First-principles data

Crystal  Symmetry  Case  Functional  Remark  Formation enthalpy [eV]
Pd3Cu5  No. 65  neutral Pd-site vacancy (V_Pd) (next to 8 Cu and 4 Pd), 32-site supercell, μ_Cu at the Cu-rich limit  hybrid DFT (HSE06)  doubtful: it includes the strain energy of another functional's geometry  0.9
BaCu2Si  No. 166  neutral Cu-site vacancy (V_Cu), supercell size: 32 atoms, reference: pure elements  DFT (r2SCAN)  -  0.6
Ga2AlN3  No. 9  neutral Ga-site vacancy (V_Ga) (site 1 of 2), supercell size: 36 atoms, reference: pure elements  PET-OMat-S (machine-learned potential)  -  7.3
Rb2OsF6  No. 164  neutral Rb-site vacancy (V_Rb), supercell size: 27 atoms, reference: pure elements  r²SCAN+rVV10  doubtful: the cell's symmetry or starting geometry may have kept it from a lower structure  3.4
Sc4O5  I4/m  neutral H interstitial, 36-atom cell, Sc-rich  r²SCAN+D3(BJ)-ATM  doubtful: it includes the strain energy of another functional's geometry  0.9
Sr2CaMoN4  No. 31  neutral Sr-site vacancy (V_Sr), supercell size: 32 atoms, reference: pure elements  r²SCAN+rVV10  doubtful: it includes the strain energy of another functional's geometry  6.1
TiCo3Al2  No. 65  neutral Al-site vacancy (V_Al) (site 2 of 3), supercell size: 36 atoms, reference: pure elements  SevenNet-l3i5 (machine-learned potential)  -  2.9
Sc6GeAs2Te3  P-1  neutral Te vacancy (site 1 of 2), 36-atom cell, from the pure elements  DFT (PBEsol)  -  3.5